Simulation summary

RbH2I3O9 (P1), element: O, site: O18 by the Bethe-Salpeter equation for an X-ray absorption spectrum (on r2SCAN's bands) → cross-section at the first peak of the O K edge by the Bethe-Salpeter equation 2.97 Mb
La2Rh4Zn3 (Cmce) by anisotropic Eliashberg theory in r2SCAN → superconducting temperature by anisotropic Eliashberg theory in r2SCAN, with any correction for spin-orbit coupling 0.2 K